DFT results

r2SCAN+SOC gives Nb2Pt (space group I4/mcm) (+0.8% biaxial strain in the (001) plane) a volume of 18 Å³ per atom.
HISS+SOC predicts that Na2LiGaI4 (space group I4/mmm) has a computed band gap of 2.8 eV.
DFT (PBEsol) predicts that Zn2Ni3As (space group R-3m) has a bulk modulus of 161 GPa.
BLYP gives HfZrPtTe4S2 (space group Cm) (remark: doubtful: it includes the strain energy of another functional's geometry) an energy of mixing from HfZrPtS6 and HfZrPtTe6 in the Cm structure of 99.03 meV/atom.